SevenNet-0 (machine-learned potential) gives CuBe3O4 (space group Amm2, no. 38) a softest optical mode frequency at q = 0 (negative if unstable) of 84.49 cm^-1.